First-principles data

HSE06 run on RbAg2I3 in Pnma finished: calculated least direct gap = 3.25 eV
r²SCAN run on Zr in C2221 finished: density = 6.47 g/cm³, energy above competing phases = 75 meV/atom, cohesive energy = 5.62 eV/atom, states at Fermi level = 0.98 per eV per atom; vs lab value: Zr (P63/mmc): cohesive energy 609.8 kJ/mol; Zr (hcp, P63/mmc): density 6.51 g/cm³ (293 K)